DFT results

compound & space group & case & theory & result \\
\hline
rock-salt PbSe & Fm-3m & (110) surface, 11.0 Å film & DFT (r2SCAN) & E_vac − E_VBM 4.6 eV \\
WMoN2 & P3m1 & Sb substituting for Mo, 11.1% Sb & DFT (PBEsol) & N(E) within ~0.4 eV of EF 0.564 states/eV per atom \\